DFT results

Zr₂Au₄Mg₃ [C2/m, #12], in the Zr₂Au₄Zn₃ lattice by PBEsol => DOS within ~0.2 eV of E_F 0.532 states/eV per atom
ScCuAl₄Ge₂ [R3̄m, #166] by AM05 => DOS within ~0.2 eV of E_F 0.199 states/eV per atom
YFe₄Cu₃O₁₂ [Im3̄, #204], noncoplanar tetrahedral spin state by PBEsol => average nearest-neighbor distance 1.918 Å
La₂BiAs [P4/mmm, #123] by r2SCAN-L => volume 33.2 A^3/atom
Ca₂MgPt₄Ge₃ [P4̄m2, #115] by PET-OMat-S (machine-learned potential) => volume 19.3 A^3/atom
W₂Co₃Ni₃ [R32, #155] by PBEsol => DOS within ~0.2 eV of E_F 0.743 states/eV per atom
Ag₃SO₃F₃ [R3, #146] by evGW0@r2SCAN => calculated E_g^dir 2.733 eV
PdNiGe [P4/nmm, #129] by PBEsol => DOS within ~0.2 eV of E_F 0.167 states/eV per atom
La2PAs [R-3m] by PBEsol => volume 27.6 A^3/atom
MnAl₆Pb₂ [P6̄2m, #189] by WC => calculated band gap E_g 0.00 eV
Ge₃C₂ [I4̄m2, #119], at 4 GPa by r2SCAN+rVV10 => volume 13.7 A^3/atom
Ta4Pd3Au [Pm] by WC => calculated band gap E_g 0.00 eV
D019 Ti₃Sn by PBEsol => volume 17.3 A^3/atom
AgSnGaF₆ [P3, #143], (0001)-plane biaxial strain: +1.5%, cell clamped out of plane by r2SCAN+rVV10 => calculated E_g^dir 4.149 eV
BaAuP [P6̄m2, #187] by r²SCAN => volume 25.7 A^3/atom
Ta₂IrAl₅ [C2/m, #12], +3.6% [010] uniaxial strain, lateral dimensions fixed by HSE06 => DOS within ~0.2 eV of E_F 0.424 states/eV per atom, energy relative to the unstrained structure 17.28 meV atom⁻¹, uniaxial stress (tension positive) 9.153 GPa